Calculated properties

[r2SCAN+U] MoTiBa₂O₆ (space group I4/mmm): 2p orbital population per O atom (occupied states) = 5.1, occupied O 2p band center relative to the valence band maximum = -3.36 eV
[DFT (r2SCAN)] CoSm₂Ge₂ (space group C2/m): 5d orbital population per Sm atom (occupied states) = 2.2, Sm 5d-band center vs. E_F (occupied states) = -2.14 eV, 3d orbital population per Co atom (occupied states) = 7.8, Co 3d-band center vs. E_F (occupied states) = -2.05 eV, 4s orbital population per Ge atom (occupied states) = 1.4, Ge 4s-band center vs. E_F (occupied states) = -8.67 eV